crystal	space group	functional	energy above hull [meV/atom]	cohesive energy [eV/atom]	density [g/cm³]
triclinic C<sub>16</sub>H<sub>14</sub>N<sub>4</sub>NiO<sub>6</sub>S<sub>4</sub>	P-1, #2	r2SCAN+rVV10	201	4.97	1.90